Crystal & Space group & Case & Theory & Remark & Result \\
\hline
hexagonal Ti$_{4}$AuAsN$_{2}$ & P$\bar{6}$m2, hexagonal & - & r²SCAN+SOC & - & average DOS within approximately ±0.4 eV of the Fermi level 0.465 states/eV per atom \\
hexagonal Ca$_{2}$Cu$_{2}$PAs & P$\bar{6}$m2, hexagonal & - & TM & - & average DOS within approximately ±0.4 eV of the Fermi level 0.221 states/eV per atom \\
UTi2O6 & C2/m & Bi substituting for Ti, 1 in 8 & GGA-PBEsol & doubtful & average DOS within approximately ±0.4 eV of the Fermi level 0.721 states/eV per atom; near-E$_{F}$ spin polarization 77.90 % \\
Hf4TaSe5Te5 & P3m1 & neutral F interstitial, 45-atom cell & rev-vdW-DF2 & doubtful: the cells may differ in a second way, such as a distortion that only some of them made, so their differences needn't come from the stated change & average DOS within approximately ±0.4 eV of the Fermi level 0.274 states/eV per atom \\
HfVS2Se2 & - & neutral Hf vacancy in a sheet, 36-atom cell & HSE06 hybrid DFT & - & average DOS within approximately ±0.4 eV of the Fermi level 0.152 states/eV per atom; near-E$_{F}$ spin polarization 28.20 %; total spin moment m$_{s}$ of the cell 2.842 μB; highest spin moment of any atom 1.212 μB \\
hexagonal Pt$_{2}$Sn$_{3}$ & P6$_{3}$/mmc, hexagonal & lead on the platinum site (Pb$_{Pt}$), with 25% lead & HISS & - & average DOS within approximately ±0.4 eV of the Fermi level 0.305 states/eV per atom \\
monoclinic Ti$_{4}$Nb$_{3}$MoFe$_{4}$ & P2/m, monoclinic & - & GGA-PBEsol & - & average DOS within approximately ±0.4 eV of the Fermi level 0.998 states/eV per atom \\
rhombohedral ordered Sn$_{0.25}$Ge$_{0.75}$ & R$\bar{3}$m, rhombohedral & silicon on the tin site (Si$_{Sn}$), 1 in every 8 substituted & GGA-PBEsol & - & average DOS within approximately ±0.4 eV of the Fermi level 0.081 states/eV per atom \\
D022 TaAl$_{3}$ & - & lanthanum on the tantalum site (La$_{Ta}$), 1 in every 9 substituted & OFR2 & - & average DOS within approximately ±0.4 eV of the Fermi level 0.228 states/eV per atom \\
L21 InAg$_2$Ho & - & - & GGA-PBEsol & - & average DOS within approximately ±0.4 eV of the Fermi level 1.609 states/eV per atom; near-E$_{F}$ spin polarization -72.87 %; highest spin moment of any atom 3.574 μB \\
tetragonal Ru$_{3}$RhAl$_{4}$ & P4/mmm, tetragonal & zinc on the aluminum site (Zn$_{Al}$) (next to 4 Rh and 4 Ru), 1 in every 16 substituted & r2SCAN meta-GGA & - & average DOS within approximately ±0.4 eV of the Fermi level 0.582 states/eV per atom \\
tetragonal LaGa$_{6}$ & P4/nbm, tetragonal & - & r2SCAN meta-GGA & - & average DOS within approximately ±0.4 eV of the Fermi level 0.230 states/eV per atom \\
trigonal CaMg$_{8}$Y$_{3}$ & P3m1, trigonal & - & GGA-PBEsol & - & average DOS within approximately ±0.4 eV of the Fermi level 0.985 states/eV per atom \\
tetragonal Pd$_{2}$Au & I4/mmm, tetragonal & - & MS-PBEl & - & average DOS within approximately ±0.4 eV of the Fermi level 1.221 states/eV per atom \\
Au2Si & Fm-3m & In substituting for Si, 1 in 16 & DFT-LDA & - & average DOS within approximately ±0.4 eV of the Fermi level 0.354 states/eV per atom \\
tetragonal SrFeRhAs$_{2}$ & I$\bar{4}$m2, tetragonal & - & GGA-PBEsol & - & average DOS within approximately ±0.4 eV of the Fermi level 0.549 states/eV per atom \\
orthorhombic CoPTe & Pmn2$_{1}$, orthorhombic & neutral missing phosphorus atom (V$_{P}$), supercell of 24 atoms & r2SCAN meta-GGA & - & average DOS within approximately ±0.4 eV of the Fermi level 0.307 states/eV per atom \\
CdI2-type TiTe$_{2}$ & - & - & LDA (VWN) & - & average DOS within approximately ±0.4 eV of the Fermi level 0.566 states/eV per atom \\
trigonal BaYP$_{2}$O$_{8}$ & P$\bar{3}$m1, trigonal & - & GGA-PBEsol & - & average DOS within approximately ±0.4 eV of the Fermi level 0.746 states/eV per atom \\
monoclinic ordered Ba$_{0.5}$Ca$_{0.5}$N$_{2}$ & C2, monoclinic & - & HSE06 hybrid DFT & - & average DOS within approximately ±0.4 eV of the Fermi level 0.361 states/eV per atom \\
trigonal Zr$_{6}$FeSb$_{2}$ & P31m, trigonal & tantalum on the zirconium site (Ta$_{Zr}$) (14-fold site), 1 in every 18 substituted & GGA-PBEsol & - & average DOS within approximately ±0.4 eV of the Fermi level 0.921 states/eV per atom \\
hexagonal LaZrNi$_{4}$Ga$_{2}$ & P$\bar{6}$m2, hexagonal & iron on the nickel site (Fe$_{Ni}$) (10-fold site), with 6.25% iron & GAM & - & average DOS within approximately ±0.4 eV of the Fermi level 0.772 states/eV per atom \\
tetragonal Pd$_{4}$Pt$_{2}$AlIn & I4/mmm, tetragonal & - & SCAN+rVV10 & - & average DOS within approximately ±0.4 eV of the Fermi level 0.705 states/eV per atom; energy relative to the composition-weighted average of Pd$_{6}$AlIn and Pt$_{6}$AlIn in their Fm$\bar{3}$m forms -2.773 meV atom⁻¹ \\
Mo & - & substitutional silicon (Si$_{Mo}$), 1 in every 32 substituted & r²SCAN+SOC & - & average DOS within approximately ±0.4 eV of the Fermi level 0.572 states/eV per atom \\